DFT results

formula	space group	theory	calculated band gap [eV]
trigonal lithium calcium indium fluoride LiCaInF₆	P-31c, #163	LDA	5.24